{"formula": "zinc-blende beryllium selenide", "xc": "r²SCAN", "formation energy from the elements [eV per atom]": -0.94}
{"formula": "gallium(III) sulfide(01-15) slab", "sg": "No. 166", "xc": "r2SCAN+rVV10", "remark": "perhaps lowered by a distortion", "specific surface energy [J/m^2]": 0.34}
{"formula": "FeNbTe3", "sg": "No. 11", "xc": "HSE", "calculated electronic band gap [eV]": 0.32}
{"formula": "ilmenite-type LiAsO3", "sg": "R-3", "case": "(0001) surface", "xc": "r²SCAN", "ionization energy [eV]": 6.74}
{"formula": "BaEr2Te4(1 1 1) slab", "sg": "No. 62", "xc": "r2SCAN+rVV10", "specific surface energy [J/m^2]": 0.72}
{"formula": "MgGa2SnN4", "sg": "No. 121", "xc": "r2SCANh", "formation energy from the elements [eV per atom]": -0.54}
{"formula": "InNbO3(0001) slab", "sg": "No. 148", "xc": "HSE06, as a correction to r2SCAN+rVV10", "ionization potential from the HSE06 hybrid functional [eV]": 4.23, "depth of the HSE06 conduction band edge below the vacuum level at the most stable surface [eV]": 3.13}
{"formula": "La4Pt3Te", "sg": "No. 63", "xc": "r²SCAN", "crystal density [g/cm³]": 9.53, "energy relative to the most stable decomposition products [meV/atom]": 54, "cohesive energy of the solid [eV per atom]": 5.74, "total DOS at the Fermi energy [per eV per atom]": 0.70}
{"formula": "V2As4O15", "sg": "No. 4", "xc": "an optimally tuned hybrid (PBE-based, with a spin-orbit correction)", "calculated band gap indirectness (E_dir − Eg) from the optimally tuned hybrid [eV]": 0.00}
{"formula": "half-Heusler LuPtSb", "sg": "No. 216", "xc": "r2SCAN+rVV10", "formation energy from the elements [eV per atom]": -1.30}
{"formula": "Ca32Ti7MoN32", "sg": "No. 1", "xc": "r2SCANh", "V/N [A^3/atom]": 15.7}
{"formula": "KZnP", "sg": "No. 194", "case": "V(Zn)⁰ defect, Zn-rich limit", "xc": "r²SCAN", "defect formation enthalpy ΔHf [eV]": 2.66}
{"formula": "Cd3BeSe4", "sg": "No. 215", "xc": "r2SCAN+rVV10", "compression modulus [GPa]": 60}
{"formula": "A15 Mo3Ir", "xc": "GGA-PBEsol", "shear modulus [GPa]": 120, "elastic modulus [GPa]": 319}
{"formula": "InAsSe", "sg": "No. 63", "xc": "r2SCAN+rVV10", "calculated electronic band gap [eV]": 0.00}
{"formula": "Ba24MnMo7O48", "sg": "No. 1", "xc": "r²SCAN", "crystal density [g/cm³]": 6.18, "energy relative to the most stable decomposition products [meV/atom]": 22, "cohesive energy of the solid [eV per atom]": 5.61}
{"formula": "Gd2SCl4", "sg": "No. 15", "xc": "r²SCAN", "formation energy from the elements [eV per atom]": -2.55}
{"formula": "V7Ge", "sg": "Pm-3", "case": "(211) surface", "xc": "r²SCAN", "specific surface energy [J/m^2]": 2.74}
{"formula": "U2Fe2Sn", "sg": "No. 127", "xc": "r²SCAN", "formation energy from the elements [eV per atom]": -0.01}
{"formula": "trivanadium heptoxide", "sg": "No. 15", "xc": "r2SCAN+U", "specific capacity Q at full Li insertion [mAh/g]": 66}
{"formula": "NaBa2Ta3O9", "sg": "No. 164", "xc": "r2SCAN+rVV10", "crystal density [g/cm³]": 8.28, "energy relative to the most stable decomposition products [meV/atom]": 14, "cohesive energy of the solid [eV per atom]": 6.88, "total DOS at the Fermi energy [per eV per atom]": 0.19}
{"formula": "Pb3Ti2O7(0 0 1) slab", "sg": "No. 139", "xc": "HSE06, as a correction to r2SCAN+rVV10", "remark": "the crystal distorts in a learned potential", "ionization potential from the HSE06 hybrid functional [eV]": 5.05, "electron affinity (EA) from the HSE06 hybrid functional [eV]": 2.43}
{"formula": "SrTi2O5", "sg": "No. 59", "xc": "G0W0@r2SCAN (with r2SCAN's spin-orbit coupling added)", "calculated lowest direct energy gap at the G0W0 level including spin–orbit interaction [eV]": 5.61, "calculated Eg,dir − Eg (G0W0+SOC) [eV]": 0.00}
{"formula": "BaCuP", "sg": "No. 194", "xc": "HSE", "V/N [A^3/atom]": 23.6}